We ran rev-vdW-DF2 on TaTiVSnS₈ (space group P2/m, #10) and found that its heat of formation is -0.98 eV/atom.

When K substituting for Ba in BaSrCa2Cu (space group P2/m) (1 in 6) is calculated with HSEsol, the DOS within ~0.4 eV of EF is 0.814 states/eV per atom.

When Fe_Co in Co₂AlSi₂ (space group P3̄m1, #164) (1/18 substitution) is calculated with optB86b-vdW, the DOS within ~0.4 eV of EF is 0.378 states/eV per atom.

We ran r2SCAN meta-GGA on Cu₂SnS₂Se (110) (space group Cmc2₁, #36) (film 11.6 angstroms in thickness) and found that its surface energy σ is 0.44 J m⁻².

When MnAu4Al2 (space group I4/mmm) is calculated with HSE06 hybrid DFT, the DOS within ~0.4 eV of EF is 0.261 states/eV per atom and the maximum spin magnetic moment on a single atom is 4.208 μ_B.

When Mo_W in WMnRu₂ (space group Fm3̄m, #225) (1/8 substitution) is calculated with PET-OMat-S (machine-learned potential), the substitution energy E_sub is 0.16 eV.

We ran HSE06 hybrid DFT on neutral V_N in RaHN (space group I4mm, #107) (24-atom supercell, elemental reference states) (remark: doubtful: it includes the strain energy of another functional's geometry) and found that its defect formation energy is 1.66 eV.

When Ce₂Pd₂Pb (space group P4/mbm, #127) is calculated with r2SCAN meta-GGA, the DOS within ~0.2 eV of EF is 2.328 states/eV per atom.